r2SCAN meta-GGA run on low-density a-InGaZnO4 (ρ = 4.75 g/cm³), O atom (bonded to 2 In and 1 Zn; 3.77 Å from the defect) at an O vacancy (charge +2; the missing O was bonded to 1 In, 1 Ga and 1 Zn; nearest metals Ga at 2.1 Å, In at 2.5 Å, Zn at 2.5 Å, In at 3.3 Å and Ga at 3.4 Å) (remark: such values missed their lab check; a learned potential made the glass) finished: ¹⁷O quadrupole coupling C_Q (eQV_zz/h) = 4.73 MHz, asymmetry ηQ of the quadrupole coupling tensor = 0.35
r2SCAN meta-GGA run on non-crystalline In-Ga oxide of metal composition In:Ga = 2:1, O atom (bonded to 2 In and 1 Ga at 1.86 to 2.13 Å) (the higher in coupling of 2 such), sample 1, generated by quenching, no defect introduced (remark: such values missed their lab check; a learned potential made the glass) finished: ¹⁷O quadrupole coupling C_Q (eQV_zz/h) = 5.79 MHz, asymmetry ηQ of the quadrupole coupling tensor = 0.42
LAK on r²SCAN geometries run on In-Ga-Zn oxide (amorphous, 1:3:6 metal atomic ratio), O atom (bonded to 1 In and 3 Zn; 3.90 Å from the defect) at interstitial H (charge -1; as a hydroxyl; nearest metals Ga at 2.4 Å, Zn at 2.6 Å, In at 2.7 Å, In at 2.7 Å and Zn at 3.0 Å) (remark: such values missed their lab check; a learned potential made the glass; metals trap two of the electrons, and in HSE06 such forms are almost never as stable as charge +1) finished: ¹⁷O quadrupole coupling C_Q (eQV_zz/h) = 1.32 MHz
LAK on r²SCAN geometries run on In-Ga-Zn oxide (amorphous, 4:2:3 metal atomic ratio), O atom (bonded to 3 In; 3.12 Å from the defect) at an O vacancy holding one H (charge +1; as H on metal; the missing O was bonded to 3 In; nearest metals In at 2.0 Å, In at 2.5 Å, Zn at 2.8 Å, In at 2.9 Å and In at 3.3 Å) (remark: such values missed their lab check; a learned potential made the glass; the sign means little, as η is near 1) finished: ¹⁷O quadrupole coupling C_Q (eQV_zz/h) = 3.02 MHz
r2SCAN meta-GGA run on In-Ga-Zn oxide (amorphous, 2:3:1 metal atomic ratio), O atom (neighbours Ga at 1.95 Å (which has 4 O), In at 2.22 Å (5 O), In at 2.25 Å (6 O), In at 2.47 Å (5 O); 3.87 Å from the defect) at interstitial H (charge -1; as H on metal; nearest metals Ga at 1.5 Å, Ga at 1.9 Å, Ga at 3.1 Å, Ga at 3.6 Å and In at 3.8 Å) (remark: such values missed their lab check; a learned potential made the glass; usually not the lowest form at this charge; includes a lasting rearrangement of the glass) finished: ¹⁷O quadrupole coupling C_Q (eQV_zz/h) = 2.54 MHz, asymmetry ηQ of the quadrupole coupling tensor = 0.46
r2SCAN meta-GGA run on non-crystalline In-Zn oxide of metal composition In:Zn = 1:3, O atom (bonded to 4 Zn; 3.02 Å from the defect) at an O vacancy holding one H (charge -1; as H on metal; the missing O was bonded to 1 In and 3 Zn; nearest metals In at 1.4 Å, Zn at 1.8 Å, Zn at 2.1 Å, Zn at 2.7 Å and Zn at 3.3 Å) (remark: such values missed their lab check; a learned potential made the glass; it may ionize in a larger cell; metals trap two of the electrons, and in HSE06 such forms are almost never as stable as charge +1) finished: ¹⁷O quadrupole coupling C_Q (eQV_zz/h) = -2.37 MHz, asymmetry ηQ of the quadrupole coupling tensor = 0.25
HSE06 on r²SCAN geometries run on a-Ga2O3, O atom (bonded to 3 Ga; 2.75 Å from the defect) at an O vacancy (charge 0; the missing O was bonded to 3 Ga; nearest metals Ga at 1.5 Å, Ga at 1.7 Å, Ga at 2.2 Å, Ga at 3.3 Å and Ga at 3.5 Å) (remark: such values missed their lab check; a learned potential made the glass) finished: ¹⁷O quadrupole coupling C_Q (eQV_zz/h) = 6.66 MHz
LAK on r²SCAN geometries run on In-Ga-Zn oxide (amorphous, 2:1:1 metal atomic ratio), O atom (bonded to 2 In and 2 Ga; to 1 In and 2 Ga without the defect; 3.10 Å from the defect) at an O vacancy holding two H (charge +2; as one H on metal and a hydroxyl; the missing O was bonded to 1 In, 1 Ga and 2 Zn; nearest metals In at 1.8 Å, Zn at 2.0 Å, Zn at 2.2 Å, Ga at 2.4 Å and Zn at 3.6 Å) (remark: such values missed their lab check; a learned potential made the glass) finished: ¹⁷O quadrupole coupling C_Q (eQV_zz/h) = 2.70 MHz